First-principles data

Compound; Space group; System; Method; Remark; Result; measured
SrPbH2O2ClBr; P3m1; 1 + 1 superlattice; DFT-LDA; -; hole conductivity effective mass (directional harmonic mean) 1.814 mₑ; -
ZrSnGe2O8; No. 65; 1/1 superlattice; MACE-MPA-0 (machine-learned potential); -; volume 11.3 Å³ per atom; -
ordered Si0.5Ge0.5O2; No. 82; 3/3 superlattice; GW (G0W0 from r2SCAN); -; calculated band gap E_g 7.97 eV; -
FeNi5; No. 65; -; r2SCAN-L; -; net spin moment 1.02 μ_B/atom; -
SnHgSe2; -; sheet, two layers, parallel, Se over a hollow; rVV10; doubtful; VBM depth below vacuum 4.65 eV; -
ScTiGe; No. 129; -; r2SCAN meta-GGA; -; "power reflection coefficient at 589 nm 50.19 %; n at 589 nm 3.738; optical extinction coefficient at a wavelength of 589 nm 2.751; n at 193 nm 1.849; optical extinction coefficient at a wavelength of 193 nm 2.352"; -
Zr4CoRh; No. 123; 1/1 superlattice; DFT (PBEsol); -; "DOS within ~0.4 eV of E_F 0.965 states/eV per atom; spin polarization around the Fermi energy -4.65 %; largest local magnetic moment (spin contribution) 0.462 μ_B"; -
CoPd3; I4/mmm; -; DFT (PBEsol); -; volume 13.7 Å³ per atom; -
GdLuTi4Ir4; No. 123; 1/1 superlattice; MACE-MPA-0 (machine-learned potential); -; "Hill-averaged shear modulus G_H 32.95 GPa; Young's modulus (Voigt–Reuss–Hill average) 91.38 GPa; Poisson's ratio (Voigt–Reuss–Hill average) 0.387; longitudinal sound speed in the polycrystalline material 4.011 km s⁻¹; polycrystalline transverse sound velocity 1.724 km s⁻¹; Debye temperature from elastic constants 216.0 K"; -
AgAuZnGeTe4; No. 3; 2/2 superlattice; PET-OMat-S (machine-learned potential); -; volume 31.2 Å³ per atom; -
SnSb (tin antimonide); No. 53; 2/2 superlattice; HSE06 hybrid DFT; -; calculated band gap E_g 0.00 eV; SnSb (phase not stated): band gap = 0 eV (a metal, no gap)
ZnAsP; No. 24; -; r2SCAN meta-GGA; -; ΔH_f -0.17 eV atom⁻¹; -